Calculated properties

When Tl₄SSe (C2/m, No. 12) is calculated with HSE06 hybrid DFT (remark: doubtful: it includes the strain energy of another functional's geometry), the heat of formation is -0.37 eV per atom.
When Sr2PdPt5Al4 (Cmmm) is calculated with PET-OMat-S (machine-learned potential), the bulk modulus is 114 GPa.
When Zn₂MoO₄ (C2/c, No. 15) (-1.2% [010] uniaxial strain) is calculated with r2SCAN meta-GGA, the distance from Mo to its farthest first-shell neighbor is 1.885 Å and the mean ε_trans is 0.260 %.
We ran r2SCAN meta-GGA on cobalt phosphoselenide (P2₁/c, No. 14) and found that its heat of formation is -0.49 eV per atom.
When Y₅P₄Sb (R3̄m, No. 166) ((101̄0)-plane biaxial strain: -4.5%) is calculated with v2-sregTM, the density of states within about 0.2 eV of the Fermi energy is 0.161 states/eV per atom.
We ran HSE06 hybrid DFT on VNi₂Zn₃ (P4/mmm, No. 123) (fixed NbNi₂Zn₃ cell) and found that its density of states within about 0.2 eV of the Fermi energy is 0.391 states/eV per atom.
We ran SevenNet-l3i5 (machine-learned potential) on CuAu-ordered InGaSb2 (P-4m2) and found that its GH is 14.84 GPa, its Young's modulus E in the Hill approximation is 38.64 GPa, its single-crystal elastic constant C11 is 56.30 GPa, its single-crystal elastic constant C12 is 17.95 GPa, its single-crystal elastic constant C13 is 24.38 GPa and its single-crystal elastic constant C33 is 46.16 GPa.
When L10 CoNi (P4/mmm, No. 123) (P4/mmm before relaxation) is calculated with DFT (PBEsol), the volume per atom is 10.4 Å3/atom.
We ran HSE06 hybrid DFT on D019 WCo₃ ((0001)-plane biaxial strain: +2.4%) and found that its density of states within about 0.2 eV of the Fermi energy is 0.545 states/eV per atom, its spin polarization around the Fermi energy is 32.23 % and its largest local spin magnetic moment μ_spin is 1.440 Bohr magnetons.
When WAg₇ (I4/mmm, No. 139) is calculated with PET-OMat-S (machine-learned potential), the volume per atom is 17.5 Å3/atom.
When Ti₃Si₄C₇ (R3m, No. 160) (+2.4% (0001) biaxial strain, out-of-plane dimension fixed) is calculated with DFT (PBEsol), the hole effective mass (harmonic mean over directions) is 0.756 m0, the strain energy is 18.42 meV atom⁻¹ and the average in-plane stress (tensile positive) is 10.35 GPa.
When KBaP (F4̄3m, No. 216) is calculated with HSE06+BSE, the 50th-percentile optical transition energy is 3.562 eV.
When LuCuCdAs2 (P3m1) is calculated with PET-MAD-S 1.6 (machine-learned potential) (remark: without LO-TO splitting), the highest phonon wavenumber at q = 0 (without LO–TO splitting) is 214 cm⁻¹.
We ran rev-vdW-DF2 on In₂TeSe (P3̄m1, No. 164) (remark: doubtful: the gap is so narrow that the bands may be crossed or inverted) and found that its theoretical energy band gap is 0.09 eV.
We ran r2SCAN meta-GGA on Ga₅Al₃As₈ (R3m, No. 160) (-0.5% [112̄0] uniaxial strain) and found that its volume per atom is 22.7 Å3/atom.
We ran optB88-vdW on Mn₄Co₅ (I4/mmm, No. 139) and found that its density of states within about 0.2 eV of the Fermi energy is 1.007 states/eV per atom, its spin polarization around the Fermi energy is 18.34 % and its largest local spin magnetic moment μ_spin is 2.980 Bohr magnetons.